[rev-vdW-DF2] CH2CHCHCH2CHCHCHCH ring adsorbed on Cu(111): shortest bond from adsorbate C to surface Cu = 2.21 Å, longest C-C bond length within the adsorbate = 1.51 Å